First-principles data

* Mg5Ga (No. 38): r2SCAN reflectivity for light of wavelength 450 nm 88 %, reflectivity for light of wavelength 550 nm 88 %, reflectivity for light of wavelength 633 nm 87 %, reflectivity for light of wavelength 650 nm 87 %